Simulation summary

Task: estimate the r2SCAN+rVV10 on r2SCAN geometries result for (111) cleavage through a layer of substitutional Ag on Cu sites in Cu (No. 225) (Ag coverage 9.04 atoms nm⁻² or 1 per 2 primitive 1×1 cells, no net cell charge, cleavage through a 2.06 Å interlayer gap) (remark: not checked against measurements).
Answer: Griffith work of fracture after relaxation (both fracture surfaces together) 3.03 J m⁻²